We ran DFT (PBEsol) on the (111) surface of Ni3Si (Pm-3m) (8.1 Å film) (remark: doubtful: it includes the strain energy of another functional's geometry) and found that its surface energy is 2.27 J/m2.

When an orthorhombic Al₂O₃(100) slab (#60) (d_slab = 3.5 Å) is calculated with DFT (PBE), the surface energy is 1.43 J/m2. Experimentally, Al2O3 (phase not stated) has a mean surface energy of 0.9 J/m².

We ran PET-MAD-S 1.6 (machine-learned potential) on a monoclinic ordered Zr₀.₂Ti₀.₈N(100) slab (#12) (d_slab = 13.1 Å) and found that its surface energy is 2.80 J/m2.

We ran MACE-MPA-0 (machine-learned potential) on an orthorhombic Cu₂NiSn(001) slab (#63) (d_slab = 4.3 Å) and found that its surface energy is 0.90 J/m2.

We ran DFT (r2SCAN) on a B31 NiSi(001) slab (d_slab = 5.6 Å) and found that its surface energy is 2.08 J/m2.

When a rock-salt MgO(001) slab (d_slab = 12.7 Å) is calculated with DFT (LDA), the surface energy is 1.17 J/m2. Experimentally, it has a surface energy of 1.2 J/m² ((001) face, extrapolated to 0 K).

When a LiNbO3-type LiTaO₃(112̄0) slab (d_slab = 10.4 Å) is calculated with DFT (PBE), the surface energy is 1.13 J/m2.

When a monoclinic TaP₂(100) slab (#12) (d_slab = 3.9 Å) is calculated with DFT (PBE) (remark: doubtful: it includes the strain energy of another functional's geometry), the surface energy is 2.23 J/m2.

We ran revPBE on a tetragonal Cu₄Zn(110) slab (#87) (d_slab = 12.3 Å) (remark: doubtful: it includes the strain energy of another functional's geometry) and found that its surface energy is 1.80 J/m2.

When a trigonal GaBSb₂(112̄0) slab (#156) (d_slab = 4.0 Å) is calculated with MACE-MPA-0 (machine-learned potential), the surface energy is 0.35 J/m2.

When the (11-20) surface of CoNiSi4 (R-3m) (5.6 Å film) is calculated with PET-OMat-S (machine-learned potential), the surface energy is 1.52 J/m2.

When the (100) surface of PtNiSi2 (Pmn21) (3.5 Å film) is calculated with DFT (PBE), the surface energy is 1.54 J/m2.

We ran AM05 on the (010) surface of TaNbO5 (Cm) (5.8 Å film) (remark: doubtful: it includes the strain energy of another functional's geometry) and found that its surface energy is 0.70 J/m2.

We ran PET-OMat-S (machine-learned potential) on an orthorhombic CoWP(010) slab (#62) (d_slab = 7.5 Å) and found that its surface energy is 2.36 J/m2.

We ran DFT (PBE) on a rhombohedral Zr₂RuFeSe₂(112̄0) slab (#160) (d_slab = 6.3 Å) (remark: doubtful) and found that its surface energy is 1.23 J/m2.

When a hexagonal TaAl(112̄0) slab (#187) (d_slab = 5.9 Å) is calculated with PET-OMat-S (machine-learned potential), the surface energy is 1.88 J/m2.

We ran DFT (PBEsol) on a rhombohedral ordered Mg₀.₄Zn₀.₆S(112̄0) slab (#160) (d_slab = 5.8 Å) and found that its surface energy is 0.56 J/m2.

We ran DFT (r2SCAN) on the (001) surface of TiSe (Pnma) (6.2 Å film) (remark: doubtful: it includes the strain energy of another functional's geometry) and found that its surface energy is 0.91 J/m2.

When the (010) surface of β-Ga2Se3 (Cc) (5.8 Å film) is calculated with PET-OMAD-S (machine-learned potential), the surface energy is 0.35 J/m2.

We ran DFT (PBEsol) on a rhombohedral ZnSiAsSb(112̄0) slab (#160) (d_slab = 4.1 Å) and found that its surface energy is 0.53 J/m2.

When the (11-20) surface of CuPt-ordered InGaP2 (R3m) (8.1 Å film) is calculated with MACE-MPA-0 (machine-learned potential), the surface energy is 0.56 J/m2.

We ran DFT (PBE) on the (110) surface of AlN (Fm-3m) (8.6 Å film) and found that its surface energy is 3.27 J/m2.

When a rock-salt NiO(001) slab (d_slab = 12.3 Å) is calculated with PET-OMAD-S (machine-learned potential), the surface energy is 0.47 J/m2.

We ran PET-OMat-S (machine-learned potential) on the (010) surface of RbTlTe (Pnma) (7.7 Å film) and found that its surface energy is 0.15 J/m2.